Compound  Functional  Remark  Result
P-3m1 CaCd2Sb2(0001) on F-43m InSb(111)A  r2SCAN+rVV10  -  interface separation energy 0.844 J/m^2; closest atomic contact across the interface 2.78 angstrom
face-centered cubic Pd(110) on hexagonal GaN(11-20), fit 2  r2SCAN+rVV10  this method failed a lab check: work of separation  interface separation energy 2.30 J/m^2